First-principles data

* ordered In0.5Al0.5Sb (#156), ε_biax = +4.5% in the (11-20) plane: PBEsol V/N 33.8 Å3/atom
* GaAl6BN8 (#216), at a pressure of 1.5 GPa: r2SCAN V/N 9.9 Å3/atom
* Pt2Pd2Zn (#12): GAM V/N 15.6 Å3/atom
* LaZn3Si (#99): vdW-DF3-opt1 V/N 18.3 Å3/atom